Simulation summary

Sm2CoPdO6 (space group P21/c)
functional: r2SCAN+U
shortest Pd–O bond length: 2.01 Å
shortest Co–O bond length: 2.02 Å
shortest Sm–O bond length: 2.31 Å

C3Co2Tb4 (space group P2/m)
functional: r2SCAN
Fermi-level DOS projected onto Tb 5d orbitals (per eV per Tb atom): 0.43
Fermi-level DOS projected onto Co 3d orbitals (per eV per Co atom): 0.42
Fermi-level DOS projected onto C 2p orbitals (per eV per C atom): 0.086

Y8InSe4 (space group I4/m)
functional: r2SCAN+rVV10
Fermi-level DOS projected onto Y 4d orbitals (per eV per Y atom): 0.66
Fermi-level DOS projected onto In 5s orbitals (per eV per In atom): 0.014
Fermi-level DOS projected onto In 5p orbitals (per eV per In atom): 0.18
Fermi-level DOS projected onto Se 4p orbitals (per eV per Se atom): 0.056

MgVNi2 (space group P4/mmm)
functional: r2SCAN
density of states at the Fermi level: 0.63 per eV per atom